pristine Cu(111), ordered monolayer of the phosphonic acid C6H7O3P (R-PO(OH)2 → RPO3H* + ½ H2, R = phenyl); optB88-vdW on rev-vdW-DF2 geometries (remark: not checked against measurements; a small difference, which magnifies errors); incremental reaction energy per added molecule (3.64 → 4.55 nm⁻², negative if exothermic) -2.1 eV; incremental reaction energy per added molecule (4.55 → 5.21 nm⁻², negative if exothermic) 1.7 eV
bare (0001)-oriented α-Al2O3 substrate, ordered monolayer of the alcohol C10H5F17O (R-OH → RO* + H*, R = 1H,1H,2H,2H-perfluorodecyl, H* on a surface anion); optB88-vdW on rev-vdW-DF2 geometries (remark: not checked against measurements; a small difference, which magnifies errors); incremental reaction energy per added molecule (2.56 → 3.41 nm⁻², negative if exothermic) -2.7 eV
pristine (111) face of Cu2O, ordered monolayer of the thiol C7H8S (R-SH → RS* + H*, R = benzyl, H* on a surface anion); r2SCAN+rVV10 on rev-vdW-DF2 geometries (remark: not checked against measurements; a non-stoichiometric surface may be more stable; a small difference, which magnifies errors; at one density or more, the molecules pull a cation off the surface, and may etch it; at one density or more, includes a rearrangement of the surface); incremental reaction energy per added molecule (3.23 → 4.84 nm⁻², negative if exothermic) -1.9 eV
bare Mo(110) surface, inhibitor layer of 1-hexyne (bound by BuCCH → C6H9* + ½ H2), in-plane cell area 1.54 nm²; r2SCAN+rVV10 (remark: this method missed its lab check on layers' densities and losses); reaction energy per added molecule from 0 to 0.7 per nm² -3.98 eV; reaction energy per added molecule from 0.7 to 1.3 per nm² -3.97 eV; reaction energy per added molecule from 1.3 to 2 per nm² -3.93 eV; reaction energy per added molecule from 2 to 2.6 per nm² -3.80 eV; reaction energy per added molecule from 2.6 to 3.3 per nm² -3.55 eV; reaction energy per added molecule from 3.3 to 3.9 per nm² -3.46 eV